Substitutional Ge on the Ti site (GeTi) in anatase TiO<sub>2</sub> (charge +1, spin 1/2, about Cs symmetry, nucleus: O with 1 Ge at 1.88 Å and 2 Ti at 1.93 to 2.04 Å, 2.64 Å from the atom with the most spin, mean of 2 alike) was studied in HSE06, where its p contribution to the site's PAW-sphere spin magnetisation equals 0.033 electrons.
Within r²SCAN with HSE06 band edges, a F interstitial (F<sub>i</sub>) in cassiterite (SnO<sub>2</sub>) (using elemental reference phases for the atomic chemical potentials) (remark: a lower state may be missing; the guest may have taken a host atom's site; not checked against measurements) is found to have a formation energy (E<sub>F</sub> = E<sub>g</sub>/2) of 0.51 eV and a favored charge state for the Fermi level at the gap center of 1 e.
Within LAK ΔSCF on r²SCAN geometries, an added O atom (bonded to 6 Ti at 2.14 to 2.23 Å; 4.2 Å into the electrode from the electrode's outer plane against the amorphous HfO2) at O on N's site (4.2 Å into the electrode from the electrode's outer plane against the amorphous HfO2) in a stack of a-HfO<sub>2</sub>/a-SiO<sub>2</sub> capacitor with TiN(001) top and bottom electrodes and an extra 1.7 O atoms per nm² (remark: atoms' shifts narrowly missed their lab check; one small model of the interface; the shift's zero is unsure by a few tenths of an eV; includes this model's interface dipole) is found to have a ΔE<sub>B</sub>(O 1s) relative to the mean E<sub>B</sub> 3 to 5.5 Å from the metal in amorphous HfO<sub>2</sub> without the defect of 0.13 eV.
the loss of one Cl atom from adsorbed SiCl<sub>3</sub> to the Cu(111) surface, leaving SiCl<sub>2</sub>* and Cl* was studied in optB88-vdW//rev-vdW-DF2 (remark: not checked against measurements), where its surface reaction energy ΔE, each adsorbate in its own cell equals 0.01 eV.
the Ge–O bond-breaking step in the wet etching of GeO<sub>2</sub> (modeled by the Ge(OH)<sub>3</sub>-OGe(OH)<sub>3</sub> cluster) by aqueous HO<sub>2</sub>⁻ with retention of the etchant's O–O bond (3 added explicit waters, c(etchant) = 1 mol/L, along the associative path) was studied in ωB97M-V/SMD//B3LYP-D4 (remark: this method missed its lab check), where its electronic energy of the pre-reaction complex with respect to the separated reactants equals -100.2 kJ/mol, its electronic energy of TS1 (Ge–O bond formation and H transfer) relative to the separated reactants equals -74.9 kJ/mol, its electronic energy of the adduct intermediate relative to the separated reactants equals -113.0 kJ/mol, its electronic energy of the germanium–oxygen bond cleavage transition state (TS2) referenced to the infinitely separated reactants equals -69.0 kJ/mol and its electronic energy of the post-reactive complex measured from the reactants at infinite separation equals -107.9 kJ/mol.
Within optB88-vdW//rev-vdW-DF2, SiH<sub>2</sub>I* dissociation into SiHI* and H* on the Si-terminated C49-TiSi<sub>2</sub>(021) surface (a < c < b) (remark: the same calculation in rev-vdW-DF2 missed its lab check) is found to have a forward barrier E<sub>a</sub>,fwd, referenced to the adsorbed reactant of 0.43 eV.
The Al vacancy (VAl) in sapphire (Al<sub>2</sub>O<sub>3</sub>) (charge +1, spin 1, about C1 symmetry, nucleus: O with 3 Al at 1.87 to 1.93 Å, with the most spin, mean of 2 alike) was studied in HSE06 (remark: the state is in doubt), where its a<sub>iso</sub>(¹⁷O) equals -25.4 MHz, its ¹⁷O axial hyperfine parameter b with A∥ = a + 2b equals -61.3 MHz, its nuclear quadrupole coupling constant of ¹⁷O equals -13.2 MHz, its quadrupole asymmetry parameter equals 0.22, its spin density integrated over the atom's Voronoi cell equals 0.786 electrons and its local s-channel spin population (PAW-sphere projection) equals 0.012 electrons.
Cl⁻ production by DEA to gas-phase LaCl<sub>3</sub>(OH<sub>2</sub>) with LaCl<sub>2</sub>(OH<sub>2</sub>) as the neutral fragment was studied in r²SCAN-D4//ωB97X-D3(BJ) (remark: not checked against measurements), where its 0 K thermochemical threshold energy equals 1.88 eV.
Within optB88-vdW//r²SCAN+rVV10, a full inhibitor layer of (dimethylamino)trimethylsilane (bound by SiMe3(NMe2) → SiC3H9* + C2H6N*) on 0.25 ML O(hcp)/Ru(0001) in the (2×2) phase (1.1 molecules per nm² in a 1.76 nm² surface cell) (remark: r2SCAN+rVV10 missed its lab check on layers' densities and losses) is found to have a total reaction energy of the layer divided by its number of molecules of -2.02 eV and a reaction energy for reinstating the most weakly bound molecule in the layer of -1.99 eV.
Within HSE06 on r²SCAN geometries, a Zn atom (bonded to 4 O; 2.64 Å from the defect) at an O vacancy (charge 0; the missing O was bonded to 1 In, 1 Ga and 2 Zn; nearest metals Ga at 1.5 Å, Zn at 1.8 Å, In at 2.3 Å, Zn at 2.6 Å and Ga at 3.4 Å) in InGaZnO<sub>4</sub> (amorphous, quench rate = 270 K/ps) (remark: such values missed their lab check; a learned potential made the glass; the structure isn't a minimum in HSE06; includes a lasting rearrangement of the glass) is found to have a C_Q(⁶⁷Zn) of 42.5 MHz.
Within RPBE//rev-vdW-DF2, the reaction SiCl<sub>2</sub>F<sub>2</sub>* → SiCl<sub>2</sub>F* + F* on Ru/Si-terminated CsCl-type RuSi(110) (remark: not checked against measurements) is found to have a surface reaction energy ΔE, each adsorbate in its own cell of -0.30 eV.
Within transition-state theory on ωB97M-V//r²SCAN+rVV10, the reaction HfCp(OMe)3 → Hf(C5H5)(OMe)2* + OMe* (opening one of the surface's Si-Si bonds; HfCp(OMe)3 = (cyclopentadienyl)trimethoxohafnium) on H-passivated Si(100)-2×1 with each dimer atom bonded to one H (1.18 nm² supercell, gas pressure 10 Pa) (remark: r2SCAN+rVV10 missed its lab check on sticking probabilities; a lower path may exist; the product can fall back, so it assumes a further step that takes 1 s; with estimated vibrations) is found to have a base-10 logarithm of the per-site net rate in s⁻¹ at 150 °C, assuming no competing reactions of -28.0, a base-10 logarithm of the per-site net rate in s⁻¹ at 250 °C, assuming no competing reactions of -26.0, a base-10 logarithm of the per-site net rate in s⁻¹ at 350 °C, assuming no competing reactions of -24.5 and a base-10 logarithm of the per-site net rate in s⁻¹ at 450 °C, assuming no competing reactions of -23.5.
Within r²SCAN+rVV10, polar orthorhombic (Pca21) HfO2 with Nd on 6.25% of the cation sites and compensating vacancies on 1.56% of the O sites ((001) film at -2% biaxial strain, one quasi-random Hf30Nd2O63 cell, single domain, axis 1 the long one and 3 along the polarization as counted from fluorite) (remark: not checked against measurements) is found to have a piezoelectric stress coefficient e<sub>33</sub> of -1.01 C/m², a piezoelectric stress coefficient e<sub>31</sub> of -0.95 C/m², a piezoelectric stress coefficient e<sub>32</sub> of -1.67 C/m², a piezoelectric stress coefficient e<sub>15</sub> of -0.04 C/m² and a piezoelectric stress coefficient e<sub>24</sub> of 0.75 C/m².
Within RPBE//r²SCAN+rVV10, the ligand transfer F* + SOCl2 → Cl* + SOFCl, which hands Cl to a top In atom (originally bonded to 3 O and 3 F) on fluorinated (111)-oriented slab of bixbyite In<sub>2</sub>O<sub>3</sub> with 3.4 × 10¹⁴ fluorine atoms per cm² (1.78 nm² slab cell) (remark: not checked against measurements; the product has a lower form) is found to have an energy of reaction between the separated reactants and the separated products of 1.25 eV and a desorption energy (E<sub>des</sub>) of the gas-phase product of -0.16 eV.
Within r²SCAN ΔSCF on r²SCAN+rVV10 geometries, a surface Mo atom (bonded to 10 Mo, and to C of the adsorbate; level with the adsorbate-free surface's top heavy atom; one of 4 alike) beside intact adsorbed Ru(EtCp)2 on bare Mo(110) slab (coverage = 0.89/nm2) (remark: its lab check passed, but had no case like this; partly dissociated, with a bond stretched by over 18%) is found to have a Mo 3d5/2 binding energy (referenced to the Fermi level, calibrated to one measured line) of 227.75 eV, a ΔBE(Mo 3d5/2) vs. the substrate peak of -0.15 eV, a ΔBE_initial(Mo 3d5/2) vs. substrate peak of -0.05 eV and a final-state contribution to the Mo 3d5/2 core-level shift relative to the substrate peak of -0.10 eV.
the (010) 180° domain wall in orthorhombic Pca21 Zr<sub>0.911</sub>Si<sub>0.089</sub>O<sub>2</sub> (tetragonal pattern flipped at the wall, polar layers unshifted, local structure as in the Pbca phase, one random solid-solution snapshot, N = 168 sites) was studied in r²SCAN on r²SCAN+rVV10 geometries (remark: not checked against measurements; a lower form on the path isn't counted), where its wall energy equals 66 mJ/m².
Within ωB97X-D3(BJ), gaseous ZnMeCl (name: chloro(methyl)zinc) is found to have an interatomic distance d(Zn-C) of 1.926 Å, an interatomic distance d(Zn-Cl) of 2.107 Å and a carbon–zinc–chlorine angle of 180 deg.
CH<sub>3</sub>CH(CH<sub>3</sub>)NCHCHNC(CH<sub>3</sub>)CH<sub>3</sub>* → CH<sub>3</sub>CH(CH<sub>3</sub>)NCHCHNC(CH<sub>2</sub>)CH<sub>3</sub>* + H* on Al/Ni-terminated NiAl(110) was studied in harmonic transition-state theory on rev-vdW-DF2 (remark: this method missed its lab check on barriers), where its log10(k<sub>1</sub>/s⁻¹), forward step, T = 200 °C equals 5.1, its log10(k<sub>1</sub>/s⁻¹), forward step, T = 300 °C equals 6.4, its log10(k<sub>1</sub>/s⁻¹), forward step, T = 400 °C equals 7.4 and its log10 k<sub>b</sub> (s⁻¹ per site, unit coverages) at 300 °C equals 7.6.
Cd on Ga's site next to Si on Ga's site in wurtzite GaN in P63mc (net spin 1 μB at charge +1 and 0 μB at charge 0) was studied in HSE06 (remark: such values missed their lab check), where its effective vibrational energy ħΩ of the charge +1 state along the +1/0 configuration coordinate equals 30 meV, its reorganisation energy λ for q = 0, starting at the q = +1 equilibrium geometry equals 0.47 eV, its Huang–Rhys factor S for relaxation in charge state 0 from the geometry of charge state +1 equals 10, its effective vibrational energy ħΩ of the charge 0 state along the +1/0 configuration coordinate equals 37 meV and its emission bandwidth at 0 K for electron capture by a center of charge +1 equals 0.39 eV.
Within DD-RSH-CAM, substitutional Ni on the Y site (NiY) in Al<sub>3</sub>YN<sub>4</sub> in Cm (atomically ordered alloy) (remark: less sure for a partly filled d or f shell; the carriers may be the host's own; a charge may not be stable; this method missed its lab check) is found to have a (4+/3+) level relative to the valence band maximum of 0.55 eV, a (4+/3+) level's depth below the conduction band minimum of 3.72 eV, a (3+/+) level relative to the valence band maximum of 0.70 eV and a (3+/+) level's depth below the conduction band minimum of 3.57 eV.
Within DD-r²SCAN, Ru at a substitutional site (RuC) in cubic diamond (C) (overall spin moment 1 μB when the defect charge is +1, 0 μB when it is 0) (remark: such barriers missed their lab check, and real ones can be far lower) is found to have a classical barrier to hole trapping by the defect in charge state 0, from configuration-coordinate curves of 0.23 eV and a Marcus barrier height for hole trapping at the defect with charge 0 of 0.12 eV.
an isolated pair of neutral Ge and Cd atoms (lowest electronic state found, classical scattering by the repulsive part of the potential, by centre-of-mass energy) was studied in scalar-relativistic CCSD(T) (remark: not checked against measurements; a point of its curve is missing), where its momentum-transfer cross section at 100 eV equals 4.49 Å² and its momentum-transfer cross section at 300 eV equals 2.91 Å².
The reaction HF(g) → HF(surface, split or whole) on 4H-SiC(0001), with one H on each top Si atom, after adsorbing 2.0 HF per nm² (0.98 nm² slab cell) was studied in RPA@PBEsol//r²SCAN+rVV10 (remark: r2SCAN+rVV10 missed its lab check on metals; a rebuilt layer, which a real surface needn't reach; on the hexagonally stacked one of this polytype's two terraces), where its mean ΔE<sub>rxn</sub> from zero up to this coverage equals -0.78 eV.
the TaSi<sub>2</sub>(10-12) surface in P6<sub>4</sub>22 (outer planes as cut: TaSi/Si/Si/Si at depths of 0.0/0.4/0.8/0.9 Å) was studied in RPBE//rev-vdW-DF2 (remark: not checked against measurements), where its work function equals 4.2 eV. As measured, TaSi2 (P6222) has a work function of 4.71 eV (298 K).
A C atom (in C9H24HfN3; bonded to 3 H and N; one of 3 alike) of the adsorbed product of the step N-H* + Hf(NEtMe)4 → N-Hf(NEtMe)3* + HNEtMe on AlN(10-10), with one NH2 on each top Al and one H on each top N (coverage 1.08 per nm²) was studied in PBEsol ΔSCF on r²SCAN+rVV10 geometries (remark: not checked against measurements; the product may have lower forms), where its C 1s core-level shift relative to C bonded to 3 H and one N in gas-phase Hf(NEtMe)4 equals -1.52 eV.
Within RPBE//rev-vdW-DF2, SiCl<sub>3</sub>N(CH<sub>3</sub>)<sub>2</sub> dissociation into N(CH<sub>3</sub>)<sub>2</sub> and SiCl<sub>3</sub> on the Si-terminated (011) surface of PtSi (lattice axes b < a < c) (remark: the reactant is unbound in this method, so this means little) is found to have a forward barrier E<sub>a</sub>,fwd, referenced to the adsorbed reactant of 0.80 eV.
Within PBE0-D3(BJ)//ωB97X-D3(BJ), the gas-phase abstraction Al(CH3)2Cl + H → Al(CH2)(CH3)Cl + H2 (remark: the same calculation in ωB97M-V missed its lab check on activation energies) is found to have an activation enthalpy ΔH‡ at 298 K for the doublet pathway from isolated reactants of 19.2 kJ/mol.
The etch step (*O)3Si(OH) + HF(g) → (*O)2SiF(OH) + *OH (HF breaking the Si-O back bond) on a-SiO<sub>2</sub> (1.4 free OH nm⁻²) (Si center with Si-O distances of 1.62, 1.63, 1.65 and 1.66 Å before reaction, 1.66 Å bond cleaved, 1.45 nm² simulation cell) was studied in r²SCAN+rVV10 (remark: not checked against measurements; one patch of a glass that a learned potential made; one site of one small amorphous model; the surface is metastable, as it has a lower form), where its E<sub>ads</sub> = E(surface + reactant) − E(surface) − E(reactant) equals -0.43 eV, its relative energy of the product (separated reactants = 0) equals -2.02 eV and its reaction energy at the most favourable site found (product relative to separated reactants) equals -2.13 eV.
molecular O<sub>2</sub> trapped interstitially in an amorphous In/Ga/Zn oxide, In:Ga:Zn = 4:1:1 (for E<sub>F</sub> at the CB minimum and a reservoir of O<sub>2</sub> gas, at the edge of a void where it settles at charge 0 as triplet O<sub>2</sub> with a 2.33 Å O–Zn bond, the remaining O having zero metal coordination) was studied in HSE06 (remark: a learned potential made the glass; not checked against measurements, and a related check on crystals missed; without dispersion; one site in one model), where its energy of formation for charge state 0 equals 1.05 eV, its energy of formation for charge state -1 equals 0.76 eV and its energy of formation for charge state -2 equals 0.32 eV.
dissociation of adsorbed AlClI<sub>2</sub> into adsorbed AlClI and an adsorbed I atom on Al-terminated γ-TiAl(110) was studied in RPBE//rev-vdW-DF2 (remark: no saddle was found on the path), where its energy of the highest point on the proposed path relative to the adsorbed reactant equals 0.04 eV and its top of the proposed energy profile, with the gas-phase reactant as the zero of energy equals -1.26 eV.
W in Im-3m (hydrostatic stress fixed at σ<sub>h</sub> = 2 GPa, tensile) was studied in r2SCAN, where its a equals 3.174 Å. In the lab, W (bcc, Im-3m) at ambient pressure shows a = 3.17 Å (298 K).
the gas-phase dissociative electron attachment e⁻ + CoCl2(SMe2) → CoCl(SMe2) + Cl⁻ was studied in B2GP-PLYP-D3(BJ)//ωB97X-D3(BJ) (remark: not checked against measurements), where its 0 K thermochemical threshold energy equals -0.24 eV.